Simulation summary

| crystal | system | theory | remark | theoretical first moment of the majority-spin C p-derived in-gap band, measured from the VBM [eV] | theoretical bottom of the C p in-gap level in the majority-spin channel, referenced to the valence band maximum [eV] | theoretical E_top of the majority-spin C p gap level − E_VBM [eV] | occupation of the in-gap majority-spin C p state [%] | C character of the majority-spin C p level in the band gap [%] |
|---|---|---|---|---|---|---|---|---|
| C-doped InP (F-43m, 3.1×10²⁰ cm⁻³, 1.56% of In sites substituted) | dopants neutral and periodically arranged, cell fixed at undoped r2SCAN+rVV10, Wyckoff site symmetry 3m, no SOC | TASK on r2SCAN geometries | not checked against measurements; another form is close in energy, and other methods may prefer it | 0.40 | 0.34 | 0.41 | 100 | 28 |